Calculated properties

We ran HSE06 on NaTl2Br3 (Immm) and found that its calculated minimum vertical gap between the valence and conduction bands is 3.37 eV, its calculated band gap with SOC is 2.77 eV and its calculated smallest direct gap including spin–orbit coupling (SOC) is 3.14 eV.
When SnAg₂BaSeS₃ (P1) is calculated with HSE06, the calculated minimum vertical gap between the valence and conduction bands is 1.69 eV, the calculated band gap with SOC is 1.20 eV and the calculated smallest direct gap including spin–orbit coupling (SOC) is 1.69 eV.
We ran HSE06 on the indium chromium sulfide InCrS₂ (Cm) and found that its calculated minimum vertical gap between the valence and conduction bands is 1.82 eV.
We ran r²SCAN+U on the actinium cobalt oxide AcCo₂O₆ (C2/m) and found that its calculated minimum vertical gap between the valence and conduction bands is 1.03 eV and its calculated band gap with SOC is 0.91 eV.
When the nickel manganese chloride Ni₂MnCl₆ (C2/m) is calculated with HSE06, the calculated minimum vertical gap between the valence and conduction bands is 3.71 eV.
We ran HSE06 on SrCsAsCl₆ (P312) and found that its calculated minimum vertical gap between the valence and conduction bands is 4.61 eV, its calculated band gap with SOC is 4.43 eV and its calculated smallest direct gap including spin–orbit coupling (SOC) is 4.51 eV.
When Cs₃Re₄O₁₆P₃ (P-43m) is calculated with HSE06, the calculated minimum vertical gap between the valence and conduction bands is 1.54 eV.
We ran r²SCAN+U on the thallium barium molybdenum fluoride TlBaMoF₆ (P-31c) and found that its calculated minimum vertical gap between the valence and conduction bands is 3.11 eV and its calculated band gap with SOC is 2.63 eV.
When the cesium zinc fluoride Cs₃ZnF₅ (I4/mcm) is calculated with HSE06, the calculated minimum vertical gap between the valence and conduction bands is 6.49 eV and the calculated band gap with SOC is 6.49 eV.
When AsPSe₄ (C2/c) is calculated with HSE06, the calculated minimum vertical gap between the valence and conduction bands is 1.75 eV and the calculated band gap with SOC is 1.43 eV.
When perovskite RhNdO₃ is calculated with r²SCAN (remark: 4f levels left out), the calculated minimum vertical gap between the valence and conduction bands is 0.91 eV.
We ran HSE06 on the rubidium iron bromide RbFeBr₃ (P-1) and found that its calculated minimum vertical gap between the valence and conduction bands is 3.90 eV.
When TiFr₂Te₃O₁₂ (R-3m) is calculated with HSE06, the calculated minimum vertical gap between the valence and conduction bands is 3.61 eV, the calculated band gap with SOC is 3.27 eV and the calculated smallest direct gap including spin–orbit coupling (SOC) is 3.59 eV.
When the potassium yttrium uranium selenide K₃Y₂USe₆ (C2/m) is calculated with HSE06, the calculated minimum vertical gap between the valence and conduction bands is 1.23 eV.
When the cerium platinum bromide CePtBr₆ (C2/m) is calculated with r²SCAN+rVV10, the calculated minimum vertical gap between the valence and conduction bands is 0.51 eV and the calculated band gap with SOC is 0.37 eV.
When the potassium sodium indium chloride K₂NaIn₃Cl₆ (C2/m) is calculated with HSE06, the calculated minimum vertical gap between the valence and conduction bands is 3.46 eV and the calculated band gap with SOC is 3.38 eV.